Calculations on Na at the Hf position in hafnium tritelluride (HfTe₃) (P2₁/m, monoclinic) (1-in-8 replacement) with r²SCAN yield an electronic DOS in a window of about ±0.4 eV centered on the Fermi energy of 0.339 states/eV per atom. Calculations on TiMo5PtAl (Pmm2) with HSE12 (remark: doubtful: the average over energy may be far from the value at the Fermi level itself, and can even change the other way) yield an electronic DOS in a window of about ±0.4 eV centered on the Fermi energy of 0.628 states/eV per atom. Calculations on I at the S position (6-fold site) in Nb₆S₈Sn (P3̄, trigonal) (1-in-16 replacement) with HSE yield an electronic DOS in a window of about ±0.4 eV centered on the Fermi energy of 0.190 states/eV per atom. Calculations on a neutral vacant Zr site (site 2 of 2) in C₂InSeZr₄ (P6̄m2, hexagonal) (periodic cell with 32 atoms) with r²SCAN yield an electronic DOS in a window of about ±0.4 eV centered on the Fermi energy of 0.350 states/eV per atom. With r²SCAN, we obtain for IrTi₂V₃ (R3̄m, rhombohedral) an electronic DOS in a window of about ±0.4 eV centered on the Fermi energy of 0.647 states/eV per atom, a GH of 84.25 GPa, a Young's modulus (Voigt–Reuss–Hill average) of 221.4 GPa, a c11 of 283.7 GPa, a c12 of 131.1 GPa and a c13 of 155.6 GPa. With HSE, we obtain for Ca at the Sr position in Cu₂O₃Sr (Pmmn, orthorhombic) (1-in-8 replacement) an electronic DOS in a window of about ±0.4 eV centered on the Fermi energy of 0.237 states/eV per atom. With r²SCAN, we obtain for a neutral Cu-on-Pt antisite defect (site 2 of 4) in Cu₄Pt₇ (P1̄, triclinic) (periodic cell with 33 atoms) an electronic DOS in a window of about ±0.4 eV centered on the Fermi energy of 0.810 states/eV per atom. Calculations on a neutral vacant Ta site (next to 14 Ta) in a sheet of Se₂Ta₅ (periodic cell with 28 atoms) with GGA-PBEsol yield an electronic DOS in a window of about ±0.4 eV centered on the Fermi energy of 0.749 states/eV per atom.